Within DFT (PBEsol), a neutral Pt_Ti center (site 1 of 4) in Ti4Pt4GeSi3 (#160) (relative to the pure elements, supercell of 36 atoms) is found to have a formation energy of 4.01 eV.

Within HSE06 hybrid DFT, a neutral V_S center (site 3 of 4) in W2S2SeTe (#156) (relative to the pure elements, supercell of 36 atoms) (remark: doubtful: it includes the strain energy of another functional's geometry) is found to have a formation energy of 3.71 eV.

A neutral I_Mo center in Mo3Se3I (#148) (relative to the pure elements, supercell of 28 atoms) was studied in r2SCAN+SOC (remark: doubtful: it includes the strain energy of another functional's geometry), where its formation energy equals 4.66 eV.

A neutral Al-on-In antisite in MgInAl (P4/nmm) (54-atom cell, from the pure elements) was studied in mBEEF (remark: doubtful: it includes the strain energy of another functional's geometry), where its formation energy equals 0.36 eV.

A neutral V_B center (site 2 of 2) in MgTa3B8 (#191) (relative to the pure elements, supercell of 48 atoms) was studied in r2SCAN meta-GGA, where its formation energy equals 0.01 eV.

A neutral V_Zn center in MgCdZn2O4 (#25) (relative to the pure elements, supercell of 32 atoms) was studied in SevenNet-l3i5 (machine-learned potential), where its formation energy equals 5.15 eV.

A neutral Ga_C center in Hf3GaC2 (#194) (relative to the pure elements, supercell of 36 atoms) was studied in r2SCAN meta-GGA, where its formation energy equals 4.61 eV.

Within MACE-MPA-0 (machine-learned potential), a neutral V_Sn center (site 1 of 3) in Sr2CaZn3Sn4 (#115) (relative to the pure elements, supercell of 30 atoms) is found to have a formation energy of 0.86 eV.